Calculated properties

(100) germanium with a 2×1 dimer reconstruction and every dimer atom singly H-terminated, etch step (*Ge)GeH3 + *Ge-H → *Ge + *Ge + GeH4(g) (GeH4 leaving, with a neighbour's H; once the site has reacted with 2 H2), 1.28 nm² supercell by r2SCAN+rVV10 (remark: its k-points omit Γ, so the gap may be too wide; may include the relief of strain in an etched pit) => calculated HOMO–LUMO gap of the thin slab after the step (including surface states, any gaseous product removed) 0.46 eV
amorphous Si3N4 with 4.3 F and 4.3 NH per nm², etch step H(g) → H (on the site's neighbour N), with the surface's Si-N parted (the first reaction of H• near the Si-N back bond of (*N)2SiF2; once the site has reacted with 1 HF), near the site: one N that starts bonded to Si at 1.72, Si at 1.74 and Si at 1.77 Å, 1.16 nm² cell by HSE06-D3(BJ)//r2SCAN+rVV10 (remark: its edge-sharing tetrahedra may be unusually reactive; one patch of a glass that a learned potential made; one site of one small amorphous model; the surface is metastable, as it has a lower form) => calculated thin-slab band gap including surface states with the products adsorbed 2.44 eV
hydroxylated α-cristobalite SiO2(101) (single silanols, 4.9 OH/nm²), reaction In-O-H* + SiCl4 → In-O-SiCl3* + HCl (next cycle's ligand exchange; following O-H* + InMe3 → O-InMe2* + CH4 and then O-InMe2* + H2O → O-InMe(OH)* + CH4 and then O-InMe(OH)* + H2O → O-In(OH)2* + CH4; the grafted In is bonded to one O and one OH of the surface), 1.63 nm² surface cell by HSE06-D3(BJ)//r2SCAN+rVV10 (remark: the starting surface has a lower form) => calculated band gap of the thin slab before the reaction step (surface states included) 6.17 eV, vacuum-aligned highest occupied eigenvalue of the initial slab -8.52 eV, vacuum-referenced LUMO level of the slab prior to the reaction -2.35 eV
AlN(10-10) facet whose top Al atoms each carry one OH and whose top N atoms each carry one H, etch step *Al + *OH + HF(g) + HF(g) → *Al-F + HF(g) + H2O(g) (HF turning OH into H2O, with a second HF as the proton's relay), 0.93 nm² supercell by HSE06-D3(BJ)//r2SCAN+rVV10 (remark: the surface is metastable, as it has a lower form) => calculated initial thin-slab band gap including surface states 5.85 eV, pre-reaction highest occupied energy level of the slab with respect to vacuum -7.55 eV, E_LUMO − E_vac of the slab before reaction -1.69 eV, calculated E_g of the thin slab at the TS, surface states included 5.88 eV, calculated HOMO–LUMO gap of the thin slab after the step (including surface states, any gaseous product removed) 5.87 eV, position of the slab's highest occupied electronic level after the step and loss of any gaseous product (vacuum level set to zero) -7.78 eV
pristine (1-102) facet of α-Al2O3, etch step *Al + *OH + HF(g) → *Al-F + H2O(g) (HF turning OH into H2O; once the site has reacted with 1 HF), 1.22 nm² supercell by HSE06-D3(BJ)//r2SCAN+rVV10 => calculated initial thin-slab band gap including surface states 5.72 eV, pre-reaction highest occupied energy level of the slab with respect to vacuum -7.60 eV, E_LUMO − E_vac of the slab before reaction -1.88 eV, calculated E_g of the thin slab at the TS, surface states included 5.69 eV, calculated HOMO–LUMO gap of the thin slab after the step (including surface states, any gaseous product removed) 5.13 eV, position of the slab's highest occupied electronic level after the step and loss of any gaseous product (vacuum level set to zero) -8.30 eV
(110)-oriented silicon in which every top surface atom carries one H atom, etch step (*Si)SiF3 + HCl(g) → *SiH + SiClF3(g) (HCl breaking the last Si-Si back bond; once the site has reacted with 2 HF), 1.25 nm² supercell by r2SCAN+rVV10 (remark: its k-points omit Γ, so the gap may be too wide; may include the relief of strain in an etched pit) => calculated HOMO–LUMO gap of the thin slab after the step (including surface states, any gaseous product removed) 2.12 eV
clean bixbyite Y2O3(111) surface, etch step Br2(g) → Br (on 1 O) + Br (on 3 Y) (Br2 breaking its Br-Br bond), 1.94 nm² supercell by HSE06-D3(BJ)//r2SCAN+rVV10 => calculated initial thin-slab band gap including surface states 4.36 eV, pre-reaction highest occupied energy level of the slab with respect to vacuum -6.38 eV, E_LUMO − E_vac of the slab before reaction -2.01 eV, calculated thin-slab band gap including surface states with the products adsorbed 3.10 eV
Si0.5Ge0.5(100)-(2×1):H (one H per dimer atom), etch step (*Ge)(*GeH)(*Si)SiH + H2O2(g) → (*GeH)(*Si)SiH(OH) + *Ge(OH) (H2O2 breaking the Si-Ge back bond), attack on the 2.40 Å bond of Si, initial distances to H, Si, Ge and Ge of 1.49, 2.36, 2.40 and 2.45 Å respectively, 1.22 nm² slab cell by HSE06-D3(BJ)//r2SCAN+rVV10 (remark: its k-points omit Γ, so the gap may be too wide; one random arrangement of the alloy) => calculated initial thin-slab band gap including surface states 2.07 eV, pre-reaction highest occupied energy level of the slab with respect to vacuum -5.26 eV, E_LUMO − E_vac of the slab before reaction -3.19 eV, calculated HOMO–LUMO gap of the thin slab after the step (including surface states, any gaseous product removed) 2.22 eV, position of the slab's highest occupied electronic level after the step and loss of any gaseous product (vacuum level set to zero) -5.18 eV, vacuum-referenced energy of the slab's lowest unoccupied state after reaction and desorption of any volatile product -2.96 eV
bare (110) surface of GaAs, etch step CH3F(g) → CH3 (on 1 As) + F (on 1 Ga) (CH3F breaking its C-F bond), 1.35 nm² supercell by HSE06-D3(BJ)//r2SCAN+rVV10 (remark: its k-points omit Γ, so the gap may be too wide) => calculated initial thin-slab band gap including surface states 2.03 eV, pre-reaction highest occupied energy level of the slab with respect to vacuum -5.70 eV, E_LUMO − E_vac of the slab before reaction -3.67 eV, calculated E_g of the thin slab at the TS, surface states included 2.04 eV, calculated thin-slab band gap including surface states with the products adsorbed 2.02 eV
hydroxylated monoclinic ZrO2(-111), with 2.3 terminal OH, 2.3 bridging OH and 2.3 H2O per nm², etch step HBr(g) → Br (on 1 Zr) + H (on 1 O) (HBr splitting its H-Br bond, starting over Zr and O), 1.33 nm² cell by HSE06-D3(BJ)//r2SCAN+rVV10 => calculated initial thin-slab band gap including surface states 5.58 eV, pre-reaction highest occupied energy level of the slab with respect to vacuum -7.37 eV, E_LUMO − E_vac of the slab before reaction -1.79 eV, calculated E_g of the thin slab at the TS, surface states included 5.57 eV, calculated thin-slab band gap including surface states with the products adsorbed 5.04 eV
bare wurtzite ZnO(10-10), reaction SiCl4 → SiCl3* + Cl* (dissociative adsorption), 1.34 nm² surface cell by HSE06-D3(BJ)//r2SCAN+rVV10 => calculated band gap of the thin slab before the reaction step (surface states included) 2.51 eV, vacuum-aligned highest occupied eigenvalue of the initial slab -6.73 eV, vacuum-referenced LUMO level of the slab prior to the reaction -4.22 eV, calculated band gap of the thin slab with adsorbed products (surface states included) 2.55 eV
clean anatase TiO2 (101) surface, reaction AlCl3 → AlCl2* + Cl* (dissociative adsorption), 1.16 nm² surface cell by HSE06-D3(BJ)//r2SCAN+rVV10 => calculated band gap of the thin slab before the reaction step (surface states included) 4.04 eV, vacuum-aligned highest occupied eigenvalue of the initial slab -8.58 eV, vacuum-referenced LUMO level of the slab prior to the reaction -4.55 eV, calculated band gap of the thin slab with adsorbed products (surface states included) 2.98 eV